First-principles data

We ran DFT-PBEsol on Al0.67Sc0.33N with dual cation substitution by Zn (8.33%) and Hf (8.33%) in the layered-hexagonal (h-BN-type) phase, layers held planar (stress-free, one quasi-random Al24Sc16Hf4Zn4N48 cell) (remark: not checked against measurements) and found that its lattice constant a is 3.479 Å and its lattice constant c is 4.358 Å.
When layered hexagonal (held flat) AlN with Be on 8.33% of the cation sites and Si on 8.33% of the cation sites (stress-free, one quasi-random Al40Be4Si4N48 cell) is calculated with DFT-r2SCAN (remark: not checked against measurements), the lattice constant a is 3.240 Å and the lattice constant c is 4.170 Å.
We ran DFT-r2SCAN on layered hexagonal (held flat) Al0.75Sc0.25N with Ca on 2.08% of the cation sites and O on 2.08% of the anion sites (stress-free, one quasi-random Al35Sc12CaN47O cell) (remark: not checked against measurements) and found that its lattice constant a is 3.410 Å and its lattice constant c is 4.274 Å.
When AlN with dual cation substitution by Ga (12.5%) and La (12.5%) in the layered-hexagonal (h-BN-type) phase, layers held planar (stress-free, one quasi-random Al36Ga6La6N48 cell) is calculated with r2SCAN+rVV10 (remark: not checked against measurements), the lattice constant a is 3.398 Å and the lattice constant c is 4.508 Å.
We ran DFT-PBEsol on cubic rocksalt (B1) AlN with lithium and hafnium substituting 2.08% and 4.17% of the cations, respectively (stress-free, one quasi-random Al45Hf2LiN48 cell) (remark: not checked against measurements) and found that its lattice constant a is 4.079 Å.
We ran DFT-r2SCAN on GaN with dual cation substitution by Be (12.5%) and Ti (12.5%) in the layered-hexagonal (h-BN-type) phase, layers held planar (stress-free, one quasi-random Ga36Be6Ti6N48 cell) (remark: not checked against measurements) and found that its lattice constant a is 3.263 Å and its lattice constant c is 4.713 Å.
We ran DFT (LDA) on Mg/Si co-doped zinc-blende Al0.75Sc0.25N (8.33% Mg and 8.33% Si, as fractions of cation sites) (stress-free, one quasi-random Al28Sc12Si4Mg4N48 cell) (remark: not checked against measurements) and found that its lattice constant a is 4.466 Å.
When GaN with dual cation substitution by Ca (8.33%) and Si (8.33%) in the layered-hexagonal (h-BN-type) phase, layers held planar (clamped to the wurtzite phase's (0001) plane at +2% biaxial strain, one quasi-random Ga40Ca4Si4N48 cell) is calculated with DFT (LDA) (remark: not checked against measurements), the lattice constant a is 3.240 Å and the lattice constant c is 4.756 Å.
We ran DFT-HSE06 on wurtzite ZnO alloyed with Co at 16.7% of the cation sites (stress-free, one quasi-random Zn40Co8O48 cell) (remark: not checked against measurements; an electronic state is unsure) and found that its lattice constant a is 3.252 Å and its lattice constant c is 5.220 Å.
We ran DFT (LDA) on AlN with dual cation substitution by Mg (8.33%) and Zr (8.33%) in the layered-hexagonal (h-BN-type) phase, layers held planar (clamped to the wurtzite phase's (0001) plane at +2% biaxial strain, one quasi-random Al40Mg4Zr4N48 cell) (remark: not checked against measurements) and found that its lattice constant a is 3.221 Å and its lattice constant c is 4.335 Å.
When (Be, Ti)-codoped w-AlN with Be on 4.17% and Ti on 4.17% of cation sites (stress-free, one quasi-random Al44Be2Ti2N48 cell) is calculated with DFT-PBEsol (remark: not checked against measurements), the lattice constant a is 3.113 Å and the lattice constant c is 4.962 Å.
When a periodic (110) heterostructure of alternating BaTiO3 and BaZrO3 perovskite layers (2 and 2 cation planes in turn, stress-free, space group Pma2, pseudocubic axes a ≤ b) is calculated with DFT (LDA) (remark: not checked against measurements), the lattice constant a is 4.028 Å, the lattice constant b is 4.028 Å, the lattice constant c is 4.115 Å, the volume per formula unit is 66.78 Å³, the mean bond angle at the anions that join octahedra is 175.6 degrees and the largest deviation of a cell angle from 90° is 0.1 degrees.
We ran DFT-r2SCAN on layered hexagonal (held flat) ZnO with Ca on 25% of the cation sites (clamped to the wurtzite phase's (0001) plane at +2% biaxial strain, one quasi-random Zn36Ca12O48 cell) (remark: not checked against measurements) and found that its lattice constant a is 3.446 Å and its lattice constant c is 4.752 Å.
We ran DFT-PBEsol on polar orthorhombic (Pca21) ZrO2 with Sn on 6.25% of the cation sites ((001) film at -2% biaxial strain, one quasi-random Zr30Sn2O64 cell) (remark: not checked against measurements) and found that its lattice constant a is 5.158 Å, its lattice constant b is 4.947 Å and its lattice constant c is 5.141 Å.
We ran DFT-r2SCAN on cation-codoped polar orthorhombic HfO2 containing Sc (3.12% of cation sites) and V (3.12% of cation sites) (stress-free, one quasi-random Hf30ScVO64 cell) (remark: not checked against measurements) and found that its lattice constant a is 5.262 Å, its lattice constant b is 5.021 Å and its lattice constant c is 5.055 Å.
When the rutile modification of TiO2 ((101) film clamped to the lattice of SnO2, space group P1, the ideal rutile cell's axes) is calculated with r2SCAN+rVV10 (remark: not checked against measurements), the lattice constant a is 4.749 Å, the lattice constant b is 4.747 Å, the lattice constant c is 2.930 Å, the volume per formula unit is 32.97 Å³ and the largest deviation of a cell angle from 90° is 3.4 degrees.
We ran DFT-PBEsol on Al0.75Sc0.25N with dual cation substitution by Mg (2.08%) and Si (2.08%) in the layered-hexagonal (h-BN-type) phase, layers held planar (stress-free, one quasi-random Al34Sc12SiMgN48 cell) (remark: not checked against measurements) and found that its lattice constant a is 3.404 Å and its lattice constant c is 4.235 Å.
When Ca/Si co-doped zinc-blende Al0.67Sc0.33N (2.08% Ca and 2.08% Si, as fractions of cation sites) (stress-free, one quasi-random Al30Sc16SiCaN48 cell) is calculated with DFT-r2SCAN (remark: not checked against measurements), the lattice constant a is 4.550 Å.
We ran DFT-r2SCAN on layered hexagonal (held flat) AlN with Mg on 25% of the cation sites and V on 12.5% of the cation sites (stress-free, one quasi-random Al30Mg12V6N48 cell) (remark: not checked against measurements) and found that its lattice constant a is 3.364 Å and its lattice constant c is 4.185 Å.
We ran DFT (LDA) on planar-constrained hexagonal h-ZnS with 8.33% of the cations replaced by Ca (stress-free, one quasi-random Zn44Ca4S48 cell) (remark: not checked against measurements) and found that its lattice constant a is 3.964 Å and its lattice constant c is 5.594 Å.
We ran r2SCAN+rVV10 on (Na, B)-codoped w-ZnO with Na on 8.33% and B on 8.33% of cation sites (stress-free, one quasi-random Zn40Na4B4O48 cell) (remark: not checked against measurements) and found that its lattice constant a is 3.231 Å and its lattice constant c is 5.114 Å.
When layered hexagonal (held flat) AlN with Mg on 8.33% of the cation sites and V on 4.17% of the cation sites (stress-free, one quasi-random Al42Mg4V2N48 cell) is calculated with DFT-PBEsol (remark: not checked against measurements), the lattice constant a is 3.322 Å and the lattice constant c is 4.164 Å.
When planar-constrained hexagonal h-AlN with 33.3% of the cations replaced by Y (clamped to the wurtzite phase's (0001) plane at +2% biaxial strain, one quasi-random Al32Y16N48 cell) is calculated with DFT (LDA) (remark: not checked against measurements), the lattice constant a is 3.391 Å and the lattice constant c is 4.638 Å.
We ran r2SCAN+rVV10 on cubic rocksalt (B1) AlN with beryllium and silicon substituting 25% and 25% of the cations, respectively (stress-free, one quasi-random Al24Be12Si12N48 cell) (remark: not checked against measurements) and found that its lattice constant a is 3.962 Å.